{"formula": "RhH(CO)₄ on O-precovered Rh(111) (10.2 O/nm²)", "case": "cell cross-section 1.57 nm^2", "xc": "r²SCAN+rVV10//rev-vdW-DF2", "remark": "the same calculation in rev-vdW-DF2 missed its lab check on clean surfaces; it may split as it lands; a bond is so stretched that an adsorbate may be little more than its pieces; an adsorbed state may be short-lived; the clean surface was searched harder than the layer; the slab's lower magnetic state isn't used; the clean surface's cell may differ in width", "shift in adsorption energy vs. the clean surface (positive if weaker) [eV]": 1.99}
{"formula": "Mo(C6H6)(CO)3 adsorbed on Mo(110) precovered with 9.1 CO per nm²", "case": "1.75 nm² cell", "xc": "RPBE//rev-vdW-DF2", "remark": "the same calculation in rev-vdW-DF2 missed its lab check on clean surfaces; it may split as it lands", "shift in adsorption energy vs. the clean surface (positive if weaker) [eV]": 1.59}
{"formula": "Ru(CO)₄ on Ru/Si-terminated CsCl-type RuSi(110) precovered with 5.1 Cl atoms per square nanometre", "case": "cell cross-section 0.97 nm^2", "xc": "rev-vdW-DF2", "remark": "this method missed its lab check on clean surfaces; the layer rearranges into a higher form than its reference, and a lower one may exist; it may split as it lands", "shift in adsorption energy vs. the clean surface (positive if weaker) [eV]": 0.24}
{"formula": "atomic H adsorbed on Si-terminated CoSi2(111) precovered with 2.7 Me-amd per nm²", "case": "1.49 nm² cell, Me-amd: N,N'-dimethylacetamidinate", "xc": "RPBE//rev-vdW-DF2", "remark": "the same calculation in rev-vdW-DF2 missed its lab check on clean surfaces; the layer rearranges into a lower form than its reference; the clean surface's cell may differ in width", "shift in adsorption energy vs. the clean surface (positive if weaker) [eV]": 0.12}
{"formula": "BH₃(ads) on Ru(0001) at a preadsorbed hfac coverage of 1.3 nm⁻²", "case": "1.59 nm² cell, hfac: hexafluoroacetylacetonate", "xc": "RPBE//rev-vdW-DF2", "remark": "the same calculation in rev-vdW-DF2 missed its lab check on clean surfaces; the clean surface's cell may differ in width", "shift in adsorption energy vs. the clean surface (positive if weaker) [eV]": -0.03}
{"formula": "SiH₂I₂ on Co/Si-terminated CoSi(100) in the presence of preadsorbed CO (3.4 × 10¹⁴ cm⁻²)", "case": "cell cross-section 1.17 nm^2", "xc": "r²SCAN+rVV10//rev-vdW-DF2", "remark": "the same calculation in rev-vdW-DF2 missed its lab check on clean surfaces; an adsorbed state may be short-lived; an adsorbate has partly split; it may split as it lands; the slab's lower magnetic state isn't used", "shift in adsorption energy vs. the clean surface (positive if weaker) [eV]": 0.13}
{"formula": "SiH3Cl adsorbed on Ni-terminated δ-Ni2Si(100) (axes b < a < c) precovered with 2.9 CH2CHCH2 per nm²", "case": "1.05 nm² cell", "xc": "rev-vdW-DF2", "remark": "this method missed its lab check on clean surfaces; the layer rearranges into a higher form than its reference, and a lower one may exist; it may split as it lands", "shift in adsorption energy vs. the clean surface (positive if weaker) [eV]": 0.73}
{"formula": "Al(CH3CH(CH2)CH3)3 adsorbed on Al-terminated θ-CuAl2(001) precovered with 1.1 iPr-amd per nm²", "case": "1.83 nm² cell, iPr-amd: N,N'-diisopropylacetamidinate", "xc": "optB88-vdW//rev-vdW-DF2", "remark": "the same calculation in rev-vdW-DF2 missed its lab check on clean surfaces; an adsorbed state may be short-lived; it binds differently on the clean surface", "shift in adsorption energy vs. the clean surface (positive if weaker) [eV]": 0.25}
{"formula": "SiH2Cl2 adsorbed on Si-terminated MnP-type RhSi(011) (axes b < a < c) precovered with 4.4 PF3 per nm²", "case": "cell cross-section 1.58 nm^2", "xc": "optB88-vdW//rev-vdW-DF2", "remark": "the same calculation in rev-vdW-DF2 missed its lab check on clean surfaces; an adsorbed state may be short-lived", "shift in adsorption energy vs. the clean surface (positive if weaker) [eV]": 0.08}
{"formula": "Ni(iPr-dad)2 adsorbed on Ni/Si-terminated NiSi(111) precovered with 2.6 Si per nm²", "case": "1.54 nm² cell, iPr-dad: 1,4-diisopropyl-1,4-diazabutadiene", "xc": "RPBE//rev-vdW-DF2", "remark": "the same calculation in rev-vdW-DF2 missed its lab check on clean surfaces; it binds differently on the clean surface", "shift in adsorption energy vs. the clean surface (positive if weaker) [eV]": -0.30}
{"formula": "COOH adsorbed on Ir(211) precovered with 1.6 (Cp) per nm²", "case": "1.82 nm² cell", "xc": "rev-vdW-DF2", "remark": "this method missed its lab check on clean surfaces; the clean surface's cell may differ in width", "shift in adsorption energy vs. the clean surface (positive if weaker) [eV]": -0.06}